Relaxed structures from a DFT study of an N dangling bond (backed by three Ga) near the interface of Al2O3 on GaN(0001)

They can include metastable forms and reference structures, such as a clean host or a free molecule. Learned potentials proposed many of the starting structures, and made any amorphous part.

A reaction's end (Al52Ga75H6N75O79), relaxed in r2SCAN:
287
Lattice="11.4785 0 0 -0.4415 11.47 0 -0.3313 -0.3754 23.6772" pbc="T T T"
N 7.85 5.495 0.044
N 0.791 10.072 0.04
N 8.73 2.458 0.118
N 2.512 3.997 0.065
N 10.94 4.782 0.142
N 6.532 0.169 0.235
N 4.739 6.26 0.179
N 6.955 8.554 0.155
N 3.9 9.356 0.191
N 0.318 1.68 0.26
N 1.674 7.052 0.259
N 10.031 7.83 0.302
N 9.15 10.891 0.283
Ga 5.149 1.479 0.673
Ga 2.152 2.189 0.707
Ga 7.34 3.737 0.68
Ga 2.54 10.618 0.746
Ga 10.457 3.008 0.799
Ga 4.299 4.46 0.75
Ga 1.218 5.233 0.806
Ga 9.559 6.003 0.816
Ga 6.547 6.75 0.779
Ga 3.471 7.568 0.825
Ga 0.332 8.345 0.842
Ga 5.66 9.825 0.831
Ga 10.96 11.32 0.817
Ga 8.292 0.73 0.856
Ga 8.673 9.087 0.892
N 5.176 1.438 2.664
N 2.107 2.198 2.679
N 10.487 2.971 2.744
N 7.384 3.726 2.679
N 4.295 4.485 2.714
N 1.218 5.256 2.748
N 6.521 6.784 2.737
N 2.531 10.617 2.711
N 8.279 0.689 2.782
N 9.6 6.013 2.763
N 3.427 7.558 2.761
N 0.344 8.323 2.775
N 8.713 9.09 2.813
N 5.639 9.852 2.767
N 10.945 11.363 2.756
Ga 3.424 0.931 3.346
Ga 5.629 3.211 3.336
Ga 6.498 0.182 3.371
Ga 0.345 1.692 3.363
Ga 8.712 2.481 3.383
Ga 2.54 3.971 3.368
Ga 10.932 4.748 3.397
Ga 7.828 5.494 3.369
Ga 4.753 6.268 3.361
Ga 1.664 7.037 3.399
Ga 10.047 7.801 3.398
Ga 6.946 8.565 3.412
Ga 3.86 9.353 3.376
Ga 0.789 10.104 3.41
Ga 9.168 10.881 3.409
N 6.508 0.177 5.32
N 3.415 0.929 5.306
N 0.337 1.686 5.322
N 8.726 2.464 5.337
N 5.633 3.218 5.297
N 2.53 3.977 5.325
N 10.932 4.745 5.348
N 7.837 5.51 5.321
N 4.75 6.283 5.314
N 1.654 7.035 5.345
N 10.051 7.802 5.347
N 3.857 9.35 5.327
N 6.955 8.582 5.353
N 0.774 10.097 5.351
N 9.171 10.876 5.354
Ga 4.306 4.493 5.93
Ga 11.38 -0.092 5.995
Ga 8.276 0.675 5.972
Ga 5.176 1.442 5.952
Ga 2.094 2.193 5.977
Ga 10.497 2.957 5.982
Ga 7.394 3.732 5.963
Ga 1.214 5.254 5.992
Ga 9.599 6.018 5.973
Ga 6.52 6.79 5.957
Ga 3.422 7.56 5.954
Ga 0.334 8.313 5.993
Ga 8.734 9.086 5.982
Ga 5.624 9.866 5.965
Ga 2.535 10.622 5.977
N -0.087 -0.105 7.948
N 8.28 0.663 7.925
N 5.165 1.445 7.898
N 2.086 2.191 7.937
N 10.506 2.946 7.942
N 7.401 3.733 7.914
N 4.307 4.505 7.874
N 9.595 6.014 7.922
N 6.531 6.81 7.901
N 3.416 7.567 7.901
N 0.336 8.304 7.944
N 8.753 9.085 7.931
N 5.622 9.88 7.912
N 2.521 10.62 7.924
N 1.206 5.253 7.961
Ga 8.728 2.445 8.549
Ga 5.622 3.225 8.514
Ga 2.562 3.973 8.537
Ga 4.759 6.296 8.491
Ga 6.966 8.614 8.524
Ga 3.853 9.357 8.54
Ga 6.498 0.201 8.568
Ga 3.414 0.921 8.58
Ga 0.333 1.66 8.623
Ga 10.893 4.742 8.582
Ga 7.831 5.524 8.566
Ga 1.668 7.049 8.577
Ga 10.053 7.782 8.589
Ga 0.777 10.076 8.614
Ga 9.183 10.874 8.586
N 5.618 3.244 10.445
N 4.772 6.319 10.413
N 6.47 0.258 10.518
N 3.39 0.912 10.534
N 8.733 2.448 10.488
N 2.594 3.971 10.494
N 7.802 5.53 10.53
N 10.056 7.749 10.54
N 6.974 8.668 10.455
N 3.844 9.371 10.476
N 9.205 10.884 10.532
N 0.327 1.625 10.614
N 10.866 4.739 10.557
N 1.69 7.023 10.56
N 0.787 10.012 10.576
Ga 1.217 5.209 11
Ga 10.47 2.923 11.146
Ga 7.384 3.713 11.051
Ga 4.367 4.556 11.067
Ga 6.499 6.87 11.078
Ga 3.481 7.587 11.085
Ga 8.762 9.107 11.097
Ga 5.617 9.928 11.07
Ga 8.268 0.666 11.19
Ga 5.117 1.52 11.186
Ga 2.107 2.201 11.162
Ga 0.327 8.228 11.249
Ga 2.525 10.598 11.205
Ga 9.527 6.018 11.279
Ga -0.52 11.263 11.305
H 8.301 0.604 12.723
O 1.109 5.01 12.831
O 6.574 7.393 12.842
O 7.314 3.346 12.873
O 4.797 4.794 12.905
O 3.887 7.528 12.886
O 9.068 8.965 12.924
O 5.31 10.03 12.88
O 4.701 1.978 12.976
O 1.842 2.418 12.99
O 10.415 2.999 13.089
O 9.035 6.136 13.14
O 0.216 7.832 13.145
O -0.255 10.701 13.103
O 2.54 10.805 13.081
Al 8.135 7.676 13.666
Al 5.617 3.327 13.751
Al 0.562 3.551 13.775
Al 5.29 8.422 13.805
Al 8.743 2.915 13.889
Al 4.056 6.083 13.9
Al 0.855 6.371 13.922
Al 4.133 10.935 13.968
Al 10.565 9.189 14.078
Al 1.134 11.079 14.316
Al 2.953 2.347 14.398
O 2.452 6.184 14.73
O 8.689 1.346 14.758
O 6.962 8.644 14.847
O -0.257 5.259 14.852
Al 9.367 5.755 14.918
O 5.587 0.488 14.999
O 4.151 3.598 14.98
O 4.263 9.451 14.981
O 5.076 6.876 15.074
O 9.631 7.648 15.102
O 0.478 0.74 15.222
O 3.135 0.694 15.159
O 6.673 2.988 15.221
O 8.972 4.05 15.171
O 0.703 9.544 15.217
O 9.452 10.273 15.218
O 1.453 3.095 15.292
Al 10.193 0.527 15.378
Al 7.061 1.191 15.591
O 7.535 5.973 15.671
Al 7.966 9.665 15.924
Al 6.499 7.347 16.127
Al 7.454 4.249 16.273
Al 4.543 0.854 16.494
Al 2.488 6.526 16.461
Al 0.703 2.031 16.616
O 7.272 11.112 16.561
Al 4.324 3.962 16.708
Al -0.1 5.196 16.651
Al 4.106 9.195 16.67
O 10.374 1.578 16.792
O 0.766 6.719 16.787
O 2.672 8.219 16.834
Al 0.954 8.898 16.854
O 9.758 5.869 16.961
Al 9.582 7.647 17.032
O 7.948 8.311 17.084
O 6.178 1.464 17.209
O 3.826 2.363 17.27
O 5.904 4.529 17.351
O 3.189 5.208 17.392
O 5.35 8.081 17.36
O 10.729 8.928 17.436
O 0.182 3.681 17.473
O 4.017 10.779 17.476
O 8.503 3.859 17.753
Al 9.513 2.473 18.004
Al 7.151 0.368 18.078
O 1.554 1.392 18.111
O 1.536 9.782 18.427
O 8.511 1.188 18.738
Al 9.046 5.393 18.69
Al 3.283 2.3 18.952
O 9.664 7.246 19.014
Al 1.577 -0.075 19.145
Al 5.077 7.682 19.064
Al 10.289 9.345 19.116
Al 5.88 4.634 19.178
Al 0.317 3.546 19.342
O 5.933 10.8 19.265
O -0.604 11.063 19.313
O 10.559 2.271 19.439
O 2.153 3.671 19.377
O 10.694 5.005 19.401
Al 2.922 5.325 19.37
O 4.64 6.013 19.39
O 1.643 6.633 19.42
O 3.751 8.817 19.435
O 8.704 10.151 19.373
Al 4.125 10.65 19.378
O 3.414 0.584 19.598
Al 1.947 8.434 19.647
Al 9.887 0.545 19.68
O 4.807 3.264 19.664
O 7.52 5.21 19.699
Al -0.228 6.688 19.831
O 6.502 8.099 19.941
Al 7.138 9.684 19.867
O 0.109 8.508 20.09
O 1.241 11.031 21.091
H 0.55 1.075 21.325
H 0.254 1.757 21.305
O 6.726 2.088 21.342
O 0.533 3.764 21.281
O 3.051 5.152 21.297
O 4.009 10.6 21.339
O 9.317 0.65 21.405
O 3.389 2.272 21.545
Al 5.227 2.937 21.541
O 5.795 4.769 21.535
O 2.052 8.546 21.483
O 8.956 3.865 21.583
Al 7.587 5.132 21.648
O 10.752 6.335 21.562
O 7.252 9.757 21.639
Al 3.186 0.428 21.669
O 8.005 6.917 21.732
O 4.838 7.63 21.745
Al 2.23 3.657 21.842
O 10.026 9.262 21.753
Al 0.496 9.518 21.772
Al 8.335 2.141 21.911
Al 10.586 4.55 21.948
Al 6.626 8.074 21.893
Al 4.476 5.893 22
Al 3.663 8.979 22.012
Al 8.771 10.489 22.139
Al 9.602 7.538 22.156
H 6.237 -0.24 22.891
H -0.05 1.288 22.92
H 1.35 6.707 22.915
N 3.081 0.501 23.646
N 5.248 2.86 23.648

A reaction's end (Al52Ga75H6N75O79), relaxed in r2SCAN:
287
Lattice="11.4785 0 0 -0.4415 11.47 0 -0.3313 -0.3754 23.6772" pbc="T T T"
N 7.854 5.496 0.043
N 0.795 10.073 0.04
N 8.734 2.459 0.118
N 2.516 3.998 0.064
N 10.944 4.784 0.141
N 6.536 0.17 0.234
N 4.743 6.261 0.179
N 6.959 8.556 0.155
N 3.903 9.357 0.19
N 0.322 1.681 0.26
N 1.678 7.053 0.258
N 10.035 7.832 0.301
N 9.154 10.892 0.283
Ga 5.153 1.48 0.672
Ga 2.156 2.19 0.706
Ga 7.343 3.738 0.679
Ga 4.302 4.461 0.75
Ga 2.543 10.619 0.745
Ga 10.461 3.009 0.798
Ga 1.222 5.234 0.805
Ga 9.563 6.004 0.816
Ga 6.551 6.751 0.778
Ga 3.475 7.569 0.824
Ga 0.336 8.346 0.842
Ga 5.664 9.827 0.83
Ga 10.964 11.321 0.816
Ga 8.296 0.731 0.855
Ga 8.677 9.088 0.891
N 5.179 1.439 2.663
N 2.11 2.199 2.679
N 10.491 2.973 2.743
N 7.388 3.727 2.679
N 4.299 4.486 2.713
N 1.222 5.257 2.747
N 6.525 6.785 2.737
N 2.535 10.618 2.71
N 8.283 0.69 2.781
N 9.604 6.014 2.763
N 3.431 7.559 2.76
N 0.348 8.324 2.775
N 8.716 9.091 2.813
N 5.643 9.853 2.766
N 10.948 11.364 2.755
Ga 3.427 0.932 3.346
Ga 5.632 3.212 3.335
Ga 6.502 0.183 3.37
Ga 0.349 1.693 3.362
Ga 8.715 2.482 3.382
Ga 2.543 3.972 3.367
Ga 10.936 4.75 3.397
Ga 7.832 5.495 3.369
Ga 4.757 6.269 3.36
Ga 1.667 7.038 3.398
Ga 10.051 7.802 3.397
Ga 6.95 8.566 3.411
Ga 3.864 9.354 3.375
Ga 0.792 10.105 3.409
Ga 9.171 10.882 3.408
N 6.511 0.178 5.32
N 3.418 0.93 5.305
N 0.34 1.687 5.321
N 8.73 2.465 5.336
N 5.637 3.219 5.296
N 2.534 3.978 5.325
N 10.935 4.746 5.348
N 7.84 5.511 5.32
N 4.753 6.284 5.314
N 1.657 7.036 5.345
N 10.054 7.803 5.346
N 3.861 9.351 5.326
N 6.959 8.583 5.353
N 0.778 10.098 5.351
N 9.175 10.877 5.354
Ga 4.31 4.494 5.93
Ga 11.383 -0.091 5.994
Ga 8.28 0.676 5.972
Ga 5.18 1.443 5.951
Ga 2.097 2.194 5.976
Ga 10.501 2.958 5.982
Ga 7.397 3.733 5.962
Ga 1.218 5.255 5.992
Ga 9.602 6.019 5.972
Ga 6.523 6.791 5.956
Ga 3.426 7.561 5.953
Ga 0.338 8.314 5.992
Ga 8.738 9.087 5.982
Ga 5.628 9.867 5.964
Ga 2.538 10.623 5.977
N -0.084 -0.104 7.948
N 8.284 0.664 7.924
N 5.168 1.446 7.897
N 2.089 2.192 7.937
N 10.51 2.947 7.941
N 7.405 3.734 7.913
N 4.31 4.506 7.873
N 9.598 6.015 7.922
N 6.535 6.811 7.9
N 3.42 7.568 7.901
N 0.339 8.305 7.944
N 8.756 9.086 7.93
N 5.625 9.881 7.911
N 2.524 10.621 7.923
N 1.209 5.254 7.961
Ga 8.731 2.446 8.549
Ga 5.626 3.226 8.514
Ga 2.566 3.974 8.536
Ga 4.762 6.297 8.491
Ga 6.969 8.615 8.523
Ga 3.857 9.358 8.539
Ga 6.502 0.202 8.567
Ga 3.418 0.922 8.579
Ga 0.337 1.661 8.623
Ga 10.897 4.743 8.581
Ga 7.835 5.525 8.565
Ga 1.671 7.05 8.576
Ga 10.057 7.783 8.588
Ga 0.781 10.077 8.613
Ga 9.186 10.875 8.585
N 5.621 3.245 10.445
N 4.775 6.32 10.413
N 6.473 0.259 10.518
N 3.393 0.913 10.533
N 8.736 2.449 10.487
N 2.597 3.972 10.494
N 7.806 5.531 10.529
N 10.059 7.75 10.54
N 6.978 8.669 10.455
N 3.847 9.372 10.476
N 9.208 10.885 10.532
N 0.331 1.626 10.613
N 10.87 4.74 10.556
N 1.694 7.024 10.559
N 0.79 10.012 10.575
Ga 1.22 5.21 10.999
Ga 10.474 2.924 11.146
Ga 7.388 3.714 11.051
Ga 4.37 4.557 11.067
Ga 6.503 6.871 11.078
Ga 3.484 7.588 11.085
Ga 8.765 9.108 11.096
Ga 5.62 9.929 11.07
Ga 8.272 0.667 11.189
Ga 5.12 1.521 11.186
Ga 2.11 2.202 11.161
Ga 0.331 8.229 11.249
Ga 2.528 10.599 11.205
Ga 9.531 6.019 11.279
Ga -0.517 11.263 11.305
H 8.304 0.605 12.723
O 1.113 5.011 12.831
O 6.577 7.394 12.841
O 7.318 3.346 12.872
O 4.8 4.795 12.905
O 3.89 7.529 12.886
O 9.071 8.966 12.924
O 5.313 10.031 12.88
O 4.705 1.979 12.976
O 1.846 2.419 12.99
O 10.419 3 13.088
O 9.038 6.137 13.14
O 0.219 7.832 13.144
O -0.252 10.701 13.102
O 2.543 10.806 13.08
Al 8.138 7.677 13.666
Al 5.62 3.327 13.751
Al 0.565 3.552 13.775
Al 5.294 8.423 13.805
Al 8.747 2.916 13.889
Al 4.059 6.084 13.9
Al 0.858 6.372 13.922
Al 4.136 10.936 13.968
Al 10.568 9.19 14.077
Al 1.137 11.08 14.315
Al 2.956 2.348 14.398
O 2.455 6.185 14.73
O 8.692 1.346 14.758
O 6.965 8.645 14.847
O -0.254 5.26 14.852
Al 9.37 5.756 14.918
O 5.59 0.489 14.999
O 4.154 3.598 14.98
O 4.266 9.452 14.981
O 5.079 6.877 15.073
O 9.634 7.649 15.102
O 0.481 0.741 15.22
O 3.139 0.695 15.159
O 6.677 2.989 15.221
O 8.975 4.05 15.171
O 0.707 9.545 15.216
O 9.455 10.273 15.218
O 1.456 3.096 15.292
Al 10.196 0.527 15.377
Al 7.065 1.192 15.591
O 7.538 5.974 15.67
Al 7.969 9.666 15.924
Al 6.503 7.348 16.126
Al 7.458 4.249 16.273
Al 4.547 0.855 16.494
Al 2.491 6.526 16.461
Al 0.706 2.03 16.616
O 7.276 11.113 16.561
Al 4.328 3.963 16.708
Al -0.098 5.196 16.651
Al 4.109 9.196 16.67
O 10.377 1.575 16.792
O 0.769 6.719 16.788
O 2.675 8.22 16.833
Al 0.958 8.9 16.854
O 9.761 5.87 16.961
Al 9.586 7.648 17.032
O 7.951 8.312 17.084
O 6.181 1.465 17.209
O 3.829 2.363 17.27
O 5.908 4.529 17.351
O 3.192 5.209 17.392
O 5.353 8.082 17.359
O 10.733 8.929 17.435
O 0.182 3.679 17.472
O 4.02 10.78 17.476
O 8.507 3.859 17.753
Al 9.518 2.474 18.003
Al 7.155 0.369 18.078
O 1.557 1.392 18.11
O 1.541 9.783 18.427
O 8.515 1.19 18.738
Al 9.049 5.394 18.69
Al 3.287 2.301 18.952
O 9.668 7.248 19.013
Al 1.581 -0.074 19.144
Al 5.08 7.683 19.063
Al 10.293 9.346 19.116
Al 5.884 4.636 19.178
Al 0.32 3.547 19.342
O 5.937 10.802 19.265
O -0.601 11.064 19.313
O 10.563 2.272 19.44
O 2.156 3.672 19.376
O 10.697 5.006 19.401
Al 2.926 5.326 19.369
O 4.643 6.014 19.39
O 1.647 6.634 19.419
O 3.755 8.818 19.435
O 8.707 10.152 19.371
Al 4.128 10.651 19.377
O 3.418 0.585 19.598
Al 1.951 8.435 19.646
Al 9.89 0.546 19.679
O 4.811 3.265 19.664
O 7.523 5.211 19.699
Al -0.224 6.689 19.83
O 6.506 8.1 19.94
Al 7.142 9.685 19.866
O 0.114 8.509 20.09
O 1.245 11.032 21.09
H 0.555 1.075 21.324
H 0.26 1.757 21.304
O 6.729 2.088 21.342
O 0.536 3.766 21.281
O 3.055 5.153 21.296
O 4.014 10.601 21.339
O 9.321 0.651 21.405
O 3.393 2.274 21.545
Al 5.231 2.939 21.541
O 5.799 4.77 21.534
O 2.056 8.548 21.483
O 8.959 3.866 21.583
Al 7.59 5.133 21.647
O 10.755 6.336 21.562
O 7.256 9.758 21.638
Al 3.19 0.429 21.669
O 8.009 6.919 21.732
O 4.842 7.631 21.745
Al 2.234 3.658 21.841
O 10.03 9.264 21.751
Al 0.499 9.519 21.771
Al 8.339 2.143 21.91
Al 10.59 4.552 21.947
Al 6.63 8.075 21.892
Al 4.48 5.894 21.999
Al 3.666 8.98 22.011
Al 8.774 10.49 22.138
Al 9.606 7.539 22.155
H 6.24 -0.239 22.89
H -0.048 1.289 22.92
H 1.354 6.709 22.915
N 3.085 0.502 23.645
N 5.252 2.861 23.647

A reaction's end (Al52Ga75H6N75O79), relaxed in r2SCAN:
287
Lattice="11.4785 0 0 -0.4415 11.47 0 -0.3313 -0.3754 23.6772" pbc="T T T"
N 7.855 5.496 0.042
N 0.796 10.073 0.039
N 8.736 2.459 0.117
N 2.518 3.999 0.063
N 10.945 4.784 0.141
N 6.538 0.171 0.234
N 4.745 6.261 0.178
N 6.961 8.556 0.154
N 3.905 9.357 0.189
N 0.323 1.682 0.259
N 1.679 7.053 0.257
N 10.037 7.832 0.3
N 9.155 10.892 0.282
Ga 5.155 1.481 0.671
Ga 2.157 2.191 0.706
Ga 7.345 3.738 0.678
Ga 4.304 4.461 0.749
Ga 2.545 10.62 0.745
Ga 10.462 3.009 0.798
Ga 1.223 5.234 0.804
Ga 9.565 6.005 0.815
Ga 6.553 6.751 0.777
Ga 3.476 7.569 0.824
Ga 0.338 8.347 0.841
Ga 5.665 9.827 0.83
Ga 10.965 11.321 0.816
Ga 8.298 0.731 0.854
Ga 8.678 9.089 0.89
N 5.181 1.439 2.663
N 2.111 2.2 2.678
N 10.492 2.973 2.742
N 7.389 3.727 2.678
N 4.301 4.486 2.713
N 1.224 5.258 2.747
N 6.526 6.786 2.736
N 2.537 10.618 2.71
N 8.284 0.691 2.781
N 9.605 6.014 2.762
N 3.432 7.56 2.76
N 0.349 8.324 2.774
N 8.718 9.091 2.812
N 5.644 9.853 2.765
N 10.95 11.365 2.755
Ga 3.429 0.932 3.345
Ga 5.634 3.212 3.334
Ga 6.503 0.183 3.37
Ga 0.35 1.693 3.362
Ga 8.717 2.483 3.381
Ga 2.545 3.972 3.366
Ga 10.937 4.75 3.396
Ga 7.833 5.496 3.368
Ga 4.758 6.269 3.359
Ga 1.669 7.038 3.397
Ga 10.052 7.802 3.397
Ga 6.951 8.567 3.41
Ga 3.866 9.354 3.375
Ga 0.794 10.105 3.409
Ga 9.173 10.882 3.407
N 6.513 0.178 5.319
N 3.42 0.93 5.305
N 0.342 1.688 5.32
N 8.732 2.465 5.336
N 5.638 3.219 5.296
N 2.535 3.978 5.324
N 10.937 4.746 5.347
N 7.842 5.511 5.319
N 4.755 6.285 5.313
N 1.659 7.036 5.344
N 10.056 7.804 5.346
N 3.863 9.352 5.325
N 6.961 8.584 5.352
N 0.779 10.098 5.35
N 9.177 10.877 5.353
Ga 4.312 4.494 5.929
Ga 11.385 -0.09 5.994
Ga 8.281 0.677 5.971
Ga 5.181 1.443 5.951
Ga 2.099 2.194 5.975
Ga 10.502 2.958 5.981
Ga 7.399 3.733 5.962
Ga 1.22 5.255 5.991
Ga 9.604 6.019 5.972
Ga 6.525 6.791 5.956
Ga 3.428 7.561 5.952
Ga 0.339 8.314 5.991
Ga 8.739 9.088 5.981
Ga 5.629 9.867 5.964
Ga 2.54 10.623 5.976
N -0.082 -0.104 7.947
N 8.285 0.665 7.924
N 5.17 1.446 7.897
N 2.091 2.193 7.936
N 10.511 2.947 7.941
N 7.407 3.734 7.913
N 4.312 4.506 7.873
N 9.6 6.015 7.921
N 6.536 6.811 7.9
N 3.421 7.568 7.9
N 0.341 8.305 7.943
N 8.758 9.086 7.93
N 5.627 9.881 7.911
N 2.526 10.621 7.923
N 1.211 5.255 7.96
Ga 8.733 2.447 8.548
Ga 5.627 3.226 8.513
Ga 2.567 3.974 8.536
Ga 4.764 6.297 8.49
Ga 6.971 8.615 8.522
Ga 3.859 9.358 8.539
Ga 6.503 0.202 8.566
Ga 3.419 0.922 8.579
Ga 0.339 1.661 8.622
Ga 10.898 4.743 8.581
Ga 7.836 5.525 8.565
Ga 1.673 7.05 8.576
Ga 10.058 7.783 8.588
Ga 0.782 10.077 8.613
Ga 9.188 10.875 8.585
N 5.623 3.245 10.444
N 4.777 6.32 10.412
N 6.475 0.259 10.517
N 3.395 0.913 10.533
N 8.738 2.449 10.487
N 2.599 3.972 10.493
N 7.808 5.531 10.528
N 10.061 7.75 10.539
N 6.979 8.669 10.454
N 3.849 9.373 10.475
N 9.21 10.885 10.531
N 0.332 1.626 10.613
N 10.871 4.741 10.556
N 1.695 7.024 10.559
N 0.792 10.013 10.575
Ga 1.222 5.21 10.999
Ga 10.475 2.925 11.145
Ga 7.389 3.715 11.05
Ga 4.372 4.558 11.066
Ga 6.504 6.871 11.077
Ga 3.486 7.589 11.084
Ga 8.767 9.108 11.095
Ga 5.622 9.929 11.069
Ga 8.274 0.667 11.189
Ga 5.122 1.521 11.185
Ga 2.112 2.203 11.161
Ga 0.332 8.23 11.248
Ga 2.53 10.599 11.204
Ga 9.532 6.019 11.278
Ga -0.515 11.264 11.304
H 8.306 0.605 12.722
O 1.114 5.011 12.83
O 6.579 7.394 12.841
O 7.319 3.347 12.872
O 4.802 4.795 12.904
O 3.892 7.529 12.885
O 9.073 8.966 12.923
O 5.315 10.031 12.879
O 4.706 1.979 12.975
O 1.847 2.419 12.99
O 10.42 3 13.088
O 9.04 6.137 13.139
O 0.22 7.833 13.144
O -0.251 10.701 13.101
O 2.545 10.806 13.08
Al 8.14 7.677 13.665
Al 5.621 3.328 13.75
Al 0.566 3.553 13.774
Al 5.295 8.423 13.804
Al 8.748 2.916 13.889
Al 4.06 6.084 13.899
Al 0.86 6.372 13.921
Al 4.138 10.936 13.967
Al 10.57 9.19 14.077
Al 1.139 11.081 14.315
Al 2.957 2.348 14.398
O 2.456 6.186 14.73
O 8.693 1.347 14.757
O 6.967 8.645 14.846
O -0.252 5.26 14.851
Al 9.371 5.756 14.917
O 5.591 0.49 14.998
O 4.155 3.598 14.979
O 4.268 9.452 14.98
O 5.081 6.877 15.072
O 9.636 7.649 15.101
O 0.482 0.741 15.22
O 3.139 0.696 15.159
O 6.678 2.989 15.22
O 8.977 4.051 15.17
O 0.708 9.545 15.216
O 9.457 10.273 15.217
O 1.457 3.096 15.292
Al 10.197 0.527 15.376
Al 7.066 1.192 15.59
O 7.54 5.974 15.669
Al 7.97 9.667 15.923
Al 6.504 7.348 16.126
Al 7.459 4.25 16.272
Al 4.547 0.855 16.493
Al 2.493 6.527 16.46
Al 0.707 2.031 16.616
Al -0.096 5.196 16.65
O 7.276 11.113 16.56
Al 4.329 3.963 16.707
Al 4.111 9.196 16.669
O 10.378 1.576 16.791
O 0.77 6.719 16.787
O 2.677 8.22 16.833
Al 0.959 8.901 16.853
O 9.763 5.87 16.96
Al 9.587 7.649 17.031
O 7.953 8.312 17.083
O 6.182 1.466 17.208
O 3.83 2.364 17.269
O 5.909 4.53 17.35
O 3.194 5.209 17.391
O 5.355 8.082 17.358
O 10.735 8.93 17.435
O 0.184 3.68 17.472
O 4.022 10.78 17.475
O 8.508 3.86 17.752
Al 9.519 2.475 18.003
Al 7.156 0.37 18.077
O 1.559 1.392 18.11
O 1.542 9.784 18.426
O 8.516 1.19 18.737
Al 9.051 5.394 18.689
Al 3.289 2.302 18.951
O 9.67 7.249 19.013
Al 1.582 -0.074 19.144
Al 5.082 7.684 19.062
Al 10.294 9.346 19.115
Al 5.885 4.636 19.177
Al 0.322 3.547 19.341
O 5.938 10.802 19.264
O -0.599 11.064 19.313
O 10.565 2.272 19.439
O 2.158 3.673 19.375
O 10.699 5.007 19.399
Al 2.928 5.326 19.369
O 4.645 6.014 19.389
O 1.649 6.634 19.419
O 3.757 8.819 19.434
O 8.708 10.153 19.371
Al 4.13 10.651 19.376
O 3.42 0.585 19.597
Al 1.952 8.435 19.645
Al 9.891 0.546 19.678
O 4.813 3.266 19.663
O 7.525 5.211 19.698
Al -0.222 6.689 19.83
O 6.507 8.101 19.939
Al 7.143 9.685 19.865
O 0.115 8.509 20.089
O 1.247 11.032 21.09
H 0.556 1.075 21.324
H 0.26 1.757 21.305
O 6.731 2.089 21.341
O 0.538 3.766 21.28
O 3.056 5.153 21.295
O 4.015 10.601 21.338
O 9.322 0.651 21.404
O 3.395 2.274 21.544
Al 5.232 2.939 21.54
O 5.8 4.771 21.534
O 2.057 8.548 21.482
O 8.961 3.866 21.582
Al 7.592 5.133 21.646
O 10.757 6.337 21.561
O 7.257 9.758 21.637
Al 3.192 0.43 21.668
O 8.01 6.919 21.731
O 4.843 7.632 21.744
Al 2.236 3.659 21.841
O 10.031 9.264 21.75
Al 0.501 9.52 21.77
Al 8.34 2.143 21.909
Al 10.591 4.552 21.947
Al 6.632 8.075 21.892
Al 4.482 5.894 21.998
Al 3.668 8.98 22.011
Al 8.776 10.491 22.137
Al 9.607 7.539 22.154
H 6.242 -0.239 22.89
H -0.047 1.289 22.919
H 1.355 6.709 22.914
N 3.086 0.503 23.644
N 5.254 2.862 23.647
